Computed values

cubic HfO$_{2}$ (Fm$\bar{3}$m, #225) by PBE (remark: doubtful: it includes the strain energy of another functional's geometry) → energy relative to the Pca21 phase 55.62 meV/atom